Calculated properties

BaSr3O4 (Pm-3m), N on O's site by r2SCAN, against HSE06's band edges → donor ionization energy 3.28 eV, depth of the deepest nitrogen defect level 1.45 eV, acceptor level position above Ev 2.48 eV